Computed values

DFT (LDA) gives B2 IrAl (Pm-3m) (at 6 GPa) a volume of 12.8 Å³/atom.
DFT-PBEsol gives hexagonal CaGa5 (P-6m2, No. 187) a volume of 20.4 Å³/atom.
DFT-PBEsol predicts that Ge2BiSb3Te8 (C222) has a volume of 31.2 Å³/atom.
DFT-r2SCAN predicts that Sn2Si3 (Cm) (+2% biaxial strain in the (001) plane) has a volume of 26.1 Å³/atom.
MACE-MPA-0 (machine-learned potential) gives hexagonal SrLiSn (P63/mmc, No. 194) ((0001) biaxial strain, ε = +1.5%) a volume of 29.7 Å³/atom.
MACE-MPA-0 (machine-learned potential) predicts that rhombohedral Hf3Sn3N8 (R-3m, No. 166) has a volume of 13.5 Å³/atom.
DFT-PBEsol predicts that HfNbN2 (Cm) has a volume of 10.9 Å³/atom.
DFT-PBEsol predicts that monoclinic CuMnV2Se7 (C2, No. 5) has a volume of 22.6 Å³/atom.
PET-OMat-S (machine-learned potential) gives HfZr2MoN4 (C2/m) a volume of 11.5 Å³/atom.
DFT-PBE gives delta-Al3Ni2 (under uniaxial strain of +1.6% in the [0001] direction) a volume of 14.0 Å³/atom.
DFT-PBE gives IrCo3Si4 (R3) (-3% biaxial strain in the (0001) plane) a volume of 11.2 Å³/atom.
GFN1-xTB (tight binding) predicts that B20 cobalt monosilicide has a volume of 11.5 Å³/atom.
DFT-PBE gives triclinic CaZnPt2F12 (P-1, No. 2) a volume of 14.5 Å³/atom.
r²SCAN+D4 gives tetragonal K2IBr (P4/mmm, No. 123) a volume of 35.0 Å³/atom.
DFT-PBEsol gives RhCoCuAl (F-43m) a volume of 12.1 Å³/atom.
PET-OMat-S (machine-learned potential) predicts that orthorhombic PdAuSn8 (C222, No. 21) has a volume of 25.7 Å³/atom.